Computed values

At the r²SCAN level, rutile-type zirconium(IV) oxide [#136] shows a −ΔE_rxn with H2O(s) of 0.00 eV per molecule.